PBE0-D3(BJ)/SMD//B3LYP-D4 gives the Si-N bond-breaking reaction in wet etching of silicon nitride by aqueous H₃PO₄ plus H₃O⁺ (cluster model Si(NH₂)₂(OH)-NH₂) (associative route in 1 M pre-associated etchant with 3 extra explicit solvent waters) (remark: this method missed its lab check; the change with temperature is unreliable; ωB97M-V's Si-N barriers are far below those from measured etch rates) a log10 of the Eyring rate constant per bond (s⁻¹) at 80 °C and 1 M preassociated etchant of 6.3 and a log10 of the Eyring rate constant per bond (s⁻¹) at 160 °C and 1 M preassociated etchant of 7.9.